Computed values

- wurtzite AlN (P63mc), Ru on Al's site, charge -1, spin 1, about C3v symmetry, nucleus: Al with 4 N at 1.82 to 1.90 Å, 3.15 Å from the atom with the most spin, mean of 6 alike: r2SCAN on HSE06 geometries (remark: the ground state is unsure; the isotropic part lacks core polarization) ²⁷Al Fermi contact coupling A_iso 6.27 MHz, axial part b of the aluminum-27 hyperfine interaction (A∥ = A_iso + 2b) -0.61 MHz
- α-alumina, F–Y complex (FO–YAl), charge 0, spin 1/2, about C1 symmetry, nucleus: Al with 6 O at 1.77 to 2.00 Å, 3.6 Å from the atom with the most spin: r2SCAN on HSE06 geometries (remark: this charge is never the stable one; the isotropic part lacks core polarization) ²⁷Al Fermi contact coupling A_iso 31.6 MHz, axial part b of the aluminum-27 hyperfine interaction (A∥ = A_iso + 2b) 1.42 MHz